{"compound": "PdHfO3 (11-20) surface", "space_group": "R-3", "system": "8.2 Å thick film", "method": "DFT-PBE", "remark": "doubtful: the cells may differ in a second way, such as a distortion that only some of them made, so their differences needn't come from the stated change", "mean distance to the nearest neighbour [Å]": 2.016, "shortest distance between two atoms [Å]": 1.907}
{"compound": "GeBi2S2Te2", "space_group": "R3m", "system": "sheet, 2 layers", "method": "rVV10", "mean distance to the nearest neighbour [Å]": 2.890, "height between the outermost atoms [Å]": 24.61, "mean spacing of the layers [Å]": 13.58}
{"compound": "W2MoN3 (11-20) surface", "space_group": "P-6m2", "system": "7.1 Å thick film", "method": "DFT-PBEsol", "mean distance to the nearest neighbour [Å]": 2.101, "distance between the film's outermost nuclei [Å]": 5.554, "shortest distance between two atoms [Å]": 2.041}
{"compound": "Mg2Hg2S3Se (11-20) surface", "space_group": "R3m", "system": "6.3 Å thick film", "method": "DFT-r2SCAN", "mean distance to the nearest neighbour [Å]": 2.436, "distance between the film's outermost nuclei [Å]": 4.519, "shortest distance between two atoms [Å]": 2.383}
{"compound": "NbWTe4", "space_group": "Cm", "system": "sheet, 1 layer", "method": "PBE+D3(BJ)", "mean distance to the nearest neighbour [Å]": 2.739, "height between the outermost atoms [Å]": 3.855, "lattice constant a [Å]": 3.537, "lattice constant b [Å]": 6.135}
{"compound": "CdHgSTe (11-20) surface", "space_group": "P3m1", "system": "8.7 Å thick film", "method": "DFT-PBEsol", "mean distance to the nearest neighbour [Å]": 2.559, "distance between the film's outermost nuclei [Å]": 7.508, "shortest distance between two atoms [Å]": 2.459}
{"compound": "PbV2O6", "space_group": "C2/m", "system": "sheet, 1-layer", "method": "rev-vdW-DF2", "mean distance to the nearest neighbour [Å]": 1.791, "height between the outermost atoms [Å]": 8.849, "lattice constant a [Å]": 3.698, "lattice constant b [Å]": 15.13}
{"compound": "WMo2N3 (11-20) surface", "space_group": "P-6m2", "system": "8.5 Å thick film", "method": "DFT-PBEsol", "mean distance to the nearest neighbour [Å]": 2.098, "distance between the film's outermost nuclei [Å]": 7.005, "shortest distance between two atoms [Å]": 2.053}
{"compound": "2H-WTe2", "system": "sheet, 1-layer", "method": "r2SCAN+rVV10", "mean distance to the nearest neighbour [Å]": 2.721, "height between the outermost atoms [Å]": 3.596, "lattice constant a [Å]": 3.538}
{"compound": "NiPdSi", "space_group": "F-43m", "system": "(110) surface, 7.8 Å film", "method": "DFT-PBE", "mean distance to the nearest neighbour [Å]": 2.352, "distance between the film's outermost nuclei [Å]": 5.917, "shortest distance between two atoms [Å]": 2.320}
{"compound": "1T-PtSe2", "space_group": "P-3m1", "system": "sheet, 2 layers", "method": "PBE+D3(BJ)", "mean distance to the nearest neighbour [Å]": 2.518, "height between the outermost atoms [Å]": 7.607, "mean spacing of the layers [Å]": 4.977}
{"compound": "Ag2InSn", "system": "(010) film, ~10 Å thick, indexed on the ordered crystal's axes, outermost In replaced by Sb", "method": "DFT-PBEsol", "mean distance to the nearest neighbour [Å]": 2.818, "height between the outermost atoms [Å]": 7.665, "distance from a replaced site to the nearest atom of the rest of the film [Å]": 2.794}
{"compound": "Bi2Te3", "space_group": "R-3m", "system": "sheet, 3 layers", "method": "PBE+D3(BJ)", "mean distance to the nearest neighbour [Å]": 3.100, "height between the outermost atoms [Å]": 27.82, "mean spacing of the layers [Å]": 10.14}
{"compound": "AlN", "system": "(001) film, thickness of about 10 Å, with substitution of the outermost Al by B", "method": "DFT-PBEsol", "mean distance to the nearest neighbour [Å]": 1.784, "height between the outermost atoms [Å]": 7.752, "distance from a replaced site to the nearest atom of the rest of the film [Å]": 1.597}
{"compound": "W3GeSi5 (010) surface", "space_group": "Fmm2", "system": "13.8 Å thick film", "method": "DFT-PBE", "mean distance to the nearest neighbour [Å]": 2.556, "distance between the film's outermost nuclei [Å]": 11.69, "shortest distance between two atoms [Å]": 2.514}
{"compound": "Cu2O", "space_group": "Pn-3m", "system": "(111) surface, 4.9 Å film", "method": "DFT-PBEsol", "mean distance to the nearest neighbour [Å]": 1.835, "distance between the film's outermost nuclei [Å]": 3.943, "shortest distance between two atoms [Å]": 1.816}
{"compound": "β-InSe", "space_group": "P6_3/mmc", "system": "sheet, thickness of 3 layers", "method": "PBE+D3(BJ)", "mean distance to the nearest neighbour [Å]": 2.655, "height between the outermost atoms [Å]": 22.13, "mean spacing of the layers [Å]": 8.376}
{"compound": "PbFBr (100) surface", "space_group": "P4/nmm", "system": "10.4 Å thick film", "method": "DFT-PBEsol", "mean distance to the nearest neighbour [Å]": 2.611, "distance between the film's outermost nuclei [Å]": 8.481, "shortest distance between two atoms [Å]": 2.268}
{"compound": "AlBN2 (11-20) surface", "space_group": "R3m", "system": "7.1 Å thick film", "method": "DFT-PBEsol", "mean distance to the nearest neighbour [Å]": 1.593, "distance between the film's outermost nuclei [Å]": 5.973, "shortest distance between two atoms [Å]": 1.456}
{"compound": "CdZnTe2 (11-20) surface", "space_group": "P3m1", "system": "6.6 Å thick film", "method": "DFT-PBEsol", "mean distance to the nearest neighbour [Å]": 2.630, "distance between the film's outermost nuclei [Å]": 4.931, "shortest distance between two atoms [Å]": 2.562}
{"compound": "Mg2SnSiN4 (100) surface", "space_group": "I-4", "system": "4.7 Å thick film", "method": "DFT-PBE", "mean distance to the nearest neighbour [Å]": 1.904, "distance between the film's outermost nuclei [Å]": 2.545, "shortest distance between two atoms [Å]": 1.751}
{"compound": "Al2CS", "space_group": "R-3m", "system": "(11-20) surface, 8.0 Å film", "method": "DFT-PBE", "mean distance to the nearest neighbour [Å]": 2.113, "distance between the film's outermost nuclei [Å]": 6.780, "shortest distance between two atoms [Å]": 1.976}
{"compound": "In2AlSb2As (11-20) surface", "space_group": "P3m1", "system": "8.9 Å thick film", "method": "DFT-PBEsol", "mean distance to the nearest neighbour [Å]": 2.650, "distance between the film's outermost nuclei [Å]": 7.646, "shortest distance between two atoms [Å]": 2.620}
{"compound": "Pb6S5Se (10-10) surface", "space_group": "P-3m1", "system": "7.3 Å thick film", "method": "DFT-PBEsol", "mean distance to the nearest neighbour [Å]": 2.719, "distance between the film's outermost nuclei [Å]": 6.247, "shortest distance between two atoms [Å]": 2.684}